Calculated properties

| compound | space group | method | plasma frequency ω_p [eV] | root-mean-square Fermi velocity [×10⁵ m/s] | figure of merit ρ_0λ [×10⁻¹⁶ Ω m²] | minimum plasma frequency [eV] | maximum plasma energy ħω_p [eV] | ρλ product along the best axis [×10⁻¹⁶ Ω m²] |
|---|---|---|---|---|---|---|---|---|
| RuAgSb6 | C2/m | r²SCAN+rVV10 | 2.11 | 3.13 | 38.6 | 1.75 | 2.43 | 30.0 |
| Fe4GeAs3 | Pm | DFT-r2SCAN | 2.14 | 2.27 | 26.2 | 1.40 | 2.63 | 17.7 |